Calculated properties

With r2SCAN meta-GGA, we obtain for monoclinic Sr$_{4}$Pd$_{2}$Cu in Cm a plasma frequency of 2.48 eV, a rms Fermi velocity of 4.32 ×10⁵ m/s, a resistivity times mean free path of 36.9 ×10⁻¹⁶ Ω m², a lowest plasma frequency of 2.00 eV, a highest plasma frequency of 2.90 eV and a resistivity times mean free path along best axis of 27.6 ×10⁻¹⁶ Ω m².
Calculations on orthorhombic CsPd$_{2}$Bi in Pmmn with r²SCAN+rVV10 yield a plasma frequency of 3.95 eV, a rms Fermi velocity of 5.59 ×10⁵ m/s, a resistivity times mean free path of 20.7 ×10⁻¹⁶ Ω m², a lowest plasma frequency of 0.70 eV, a highest plasma frequency of 5.19 eV and a resistivity times mean free path along best axis of 11.7 ×10⁻¹⁶ Ω m².
Calculations on orthorhombic La$_{11}$Pd$_{4}$Al$_{9}$ in Cmmm with r2SCAN meta-GGA yield a plasma frequency of 2.45 eV, a rms Fermi velocity of 3.29 ×10⁵ m/s, a resistivity times mean free path of 29.5 ×10⁻¹⁶ Ω m², a lowest plasma frequency of 1.40 eV, a highest plasma frequency of 3.60 eV and a resistivity times mean free path along best axis of 14.6 ×10⁻¹⁶ Ω m².
With r²SCAN+U, we obtain for Ra2YCr3O8 in P4/mmm a plasma frequency of 1.12 eV, a rms Fermi velocity of 2.34 ×10⁵ m/s, a resistivity times mean free path of 107 ×10⁻¹⁶ Ω m², a lowest plasma frequency of 0.53 eV, a highest plasma frequency of 1.32 eV and a resistivity times mean free path along best axis of 75.0 ×10⁻¹⁶ Ω m².
Calculations on LaRhSn in C2/m with r2SCAN meta-GGA yield a plasma frequency of 2.82 eV, a rms Fermi velocity of 4.79 ×10⁵ m/s, a resistivity times mean free path of 31.8 ×10⁻¹⁶ Ω m², a lowest plasma frequency of 2.32 eV, a highest plasma frequency of 3.07 eV and a resistivity times mean free path along best axis of 28.1 ×10⁻¹⁶ Ω m².
Calculations on monoclinic Sc$_{6}$PtAs$_{2}$Se$_{3}$ in C2/m with r2SCAN meta-GGA yield a plasma frequency of 2.53 eV, a rms Fermi velocity of 3.17 ×10⁵ m/s, a resistivity times mean free path of 26.2 ×10⁻¹⁶ Ω m², a lowest plasma frequency of 1.88 eV, a highest plasma frequency of 2.83 eV and a resistivity times mean free path along best axis of 21.8 ×10⁻¹⁶ Ω m².
Calculations on monoclinic Fe$_{3}$NiP$_{8}$ in P2/m with r2SCAN meta-GGA yield a plasma frequency of 2.16 eV, a rms Fermi velocity of 4.24 ×10⁵ m/s, a resistivity times mean free path of 47.8 ×10⁻¹⁶ Ω m², a lowest plasma frequency of 0.41 eV, a highest plasma frequency of 3.39 eV and a resistivity times mean free path along best axis of 19.5 ×10⁻¹⁶ Ω m².
With r2SCAN meta-GGA, we obtain for eta2-CuAl in C2/m a plasma frequency of 6.70 eV, a rms Fermi velocity of 11.0 ×10⁵ m/s, a resistivity times mean free path of 12.4 ×10⁻¹⁶ Ω m², a lowest plasma frequency of 5.77 eV, a highest plasma frequency of 7.14 eV and a resistivity times mean free path along best axis of 11.0 ×10⁻¹⁶ Ω m².